Pu<sub>3</sub>CrTl<sub>2</sub>O<sub>12</sub> (space group C2/m) / r²SCAN / computed min. direct gap 0.61 eV / computed band gap with SOC 0.52 eV
Pm<sub>2</sub>PrLi<sub>3</sub>Se<sub>6</sub> (space group C2/m) / HSE (remark: 4f levels left out) / computed min. direct gap 2.68 eV
AgLaCaSe<sub>3</sub> (space group Cmcm) / HSE / computed min. direct gap 2.40 eV / computed band gap with SOC 2.13 eV
Sn<sub>3</sub>As<sub>2</sub>Te<sub>2</sub>S<sub>4</sub> (space group R-3m) / HSE / computed min. direct gap 0.23 eV / computed band gap with SOC 0.19 eV / computed lowest direct bandgap including spin-orbit interaction 0.22 eV
Sm(NO<sub>3</sub>)<sub>3</sub>·6H<sub>2</sub>O (space group P-1) / HSE (remark: 4f levels left out) / computed min. direct gap 5.39 eV
Cd<sub>2</sub>CaRb<sub>2</sub>O<sub>4</sub> (space group C2/m) / r²SCAN / computed min. direct gap 1.68 eV
Hf<sub>2</sub>Ba<sub>5</sub>N<sub>6</sub> (space group P-1) / HSE / computed min. direct gap 2.45 eV / computed band gap with SOC 2.39 eV / computed lowest direct bandgap including spin-orbit interaction 2.44 eV
(NH<sub>4</sub>)<sub>2</sub>C<sub>6</sub>O<sub>8</sub>N<sub>6</sub> (space group C2/m) / HSE / computed min. direct gap 1.97 eV / computed band gap with SOC 1.64 eV
GaCoTeO<sub>6</sub> (space group P4<sub>2</sub>nm) / HSE / computed min. direct gap 3.29 eV / computed band gap with SOC 3.29 eV
tetrahydroxydiboron (space group P2<sub>1</sub>/c) / HSE / computed min. direct gap 6.32 eV / computed band gap with SOC 6.31 eV
N<sub>2</sub>H<sub>8</sub>PuCl<sub>6</sub> (space group Fm-3m) / HSE / computed min. direct gap 3.12 eV
α-zirconium nitride bromide / r²SCAN+rVV10 / computed min. direct gap 2.21 eV
SnCu<sub>2</sub>RbF<sub>8</sub> (space group P-1) / HSE / computed min. direct gap 0.49 eV
BaTlInAs2 (space group C2/m) / HSE / computed min. direct gap 0.92 eV / computed band gap with SOC 0.33 eV / computed lowest direct bandgap including spin-orbit interaction 0.85 eV
CdPu2O8 (space group C2/m) / HSE / computed min. direct gap 2.51 eV
KCu4(AsO4)3 (space group C2/c) / HSE / computed min. direct gap 3.80 eV